Formula	Symmetry	System	Functional	Computed band gap [eV]
LiScF₄	R3̄m	under +1.5% shear between [0001] and [11̄00]	GW (G₀W₀@PBE)	10.33